| Compound | System | Theory | Remark | Zinc-67 quadrupolar coupling C_Q [MHz] |
|---|---|---|---|---|
| low-density non-crystalline InGaZnO₄ (mass density 4.75 g/cm³) | Zn atom (bonded to 4 O at 1.89 to 2.21 Å), defect-free, melt-quenched sample 1 | HSE06 on r2SCAN geometries | such values missed their lab check; a learned potential made the glass; the sign means little, as η is near 1 | 28.3 |